Simulation summary

Q: What does vdW-DF-C09 give for a Pt-on-Au substitution (Pt_{Au}) (next to 9 Au and 3 Zn) in Au3Zn (R-3m, no. 166) (3.7% Pt doping)?
A: The N(E) within ~0.4 eV of EF is 0.276 states/eV per atom.

Q: What does EAM (force field) give for Ti6W3CoNi2 (Cmmm)?
A: The GH is 64.33 GPa, the E_Hill is 170.7 GPa, the highest zone-center phonon frequency of the computed cell is 284.1 cm⁻¹, the E_mix (ref. Ti2WCo and Ti2WNi, both P4/mmm) is 0.013 meV atom⁻¹, the ν (Hill average) is 0.327 and the polycrystalline longitudinal sound velocity is 5.269 km/s.

Task: estimate the BEEF-vdW result for the (11-20) surface of Ir3Co4 (R3m) (6.6 Å film).
Answer: E_vac − EF 4.80 eV

Q: What does HSE06 hybrid DFT give for SrAu2SiSe4 (I222, no. 23)?
A: The cell length a is 6.569 Å, the b-axis lattice constant is 7.730 Å, the lattice constant c is 8.648 Å, the density is 6.243 g/cm^3, the ⟨dNN⟩ is 2.441 Å and the separation of the closest pair of atoms is 2.299 Å.

Q: What does DFT (PBEsol) give for a Lu-on-La substitution (Lu_{La}) in double perovskite NaLaFeWO6 (site fraction 1/4)?
A: The energy of substitution is 0.58 eV.

Q: What does r²SCAN+D3(BJ) give for a sheet of In2Te3 (C2/m) (2 layers)?
A: The cleavage energy Ecl is 0.26 J m⁻².

Task: estimate the HSE06 hybrid DFT result for a P-on-Si substitution (P_{Si}) in HfSiC2 (P-4m2, no. 115) (site fraction 1/8).
Answer: energy of substitution 1.21 eV

Q: What does r2SCAN meta-GGA give for a (110) slab of WIr2Ga (P4/mmm, no. 123) (film 8.0 angstroms in thickness)?
A: The E_surf is 2.68 J m⁻².